First-principles data

Ge, C–vacancy pair (C_Ge–V_Ge), at the measured lattice, charge -3, spin 1/2, about Cs symmetry, nucleus: Ge with 1 C at 1.99 Å and 3 Ge at 2.49 to 2.51 Å, 1.99 Å from the atom with the most spin, mean of 3 alike by HSE06 (remark: the isotropic part lacks core polarization) -> ⁷³Ge Fermi contact hyperfine interaction 12.2 MHz, anisotropic ⁷³Ge hyperfine coupling constant b (A∥ = a + 2b) -0.53 MHz
zinc-blende SiGe, Sn-H pair (Sn_Ge–H_i), an ordered alloy, charge 0, spin 1/2, about C3v symmetry, nucleus: Ge with 4 Si at 2.39 to 2.41 Å and 1 H at 2.74 Å, 3.88 Å from the atom with the most spin, mean of 3 alike by PBEsol on HSE06 geometries (remark: this charge is never the stable one; sensitive to the k-mesh; rough, as it's sensitive to the k-mesh; the isotropic part lacks core polarization) -> ⁷³Ge Fermi contact hyperfine interaction -5.74 MHz, anisotropic ⁷³Ge hyperfine coupling constant b (A∥ = a + 2b) -1.14 MHz
rutile GeO2, Ge-site Mn, charge -1, spin 2, about D2h symmetry, nucleus: Ge with 6 O at 1.87 to 1.93 Å, 3.41 Å from the atom with the most spin, mean of 4 alike by HSE06 (remark: the isotropic part lacks core polarization) -> ⁷³Ge Fermi contact hyperfine interaction -1.11 MHz, anisotropic ⁷³Ge hyperfine coupling constant b (A∥ = a + 2b) -0.09 MHz